Simulation summary

ScFe6Sn4Ge2 (P6/mmm) / DFT-PBEsol / current weighted mean free path at 300 K: 1.9 nm / size of the currents spin polarisation: 0.0 %
NiPt (Pmma) / DFT-PBEsol / current weighted mean free path at 300 K: 18 nm / currents spin polarisation towards the majority: 65 %
Fe7Ni (Im-3m) / DFT-PBEsol / current weighted mean free path at 300 K: 13 nm / currents spin polarisation towards the majority: 82 %
FeIr3 (Pm-3m) / DFT-PBEsol / current weighted mean free path at 300 K: 3.8 nm / size of the currents spin polarisation: 0.0 %
SrCr2As2 (I4/mmm) / DFT-PBEsol / current weighted mean free path at 300 K: 4.7 nm / size of the currents spin polarisation: 0.0 %
MnFe3Co4 (Im-3m) / DFT-PBEsol / current weighted mean free path at 300 K: 49 nm / currents spin polarisation towards the majority: 85 %
Mn2Fe3Ga3 (Pmmm) / DFT-PBEsol / current weighted mean free path at 300 K: 10 nm / currents spin polarisation towards the majority: 75 %